adsorbed-state dissociation Hf(N(CH$_{3}$)$_{2}$)(NH$_{3}$)* → Hf(NH$_{3}$)* + N(CH$_{3}$)$_{2}$* on HfN(100) terminated by both Hf and N
functional: rev-vdW-DF2
remark: the program warned about an electronic state
Hf-N distance in the transition state (breaking bond): 3.31 Å
magnitude of the transition state's imaginary frequency (rigid slab): 121 cm-1
net Bader charge on the adsorbate in the transition state: -0.26 e
zero-point correction to the forward barrier: -0.03 eV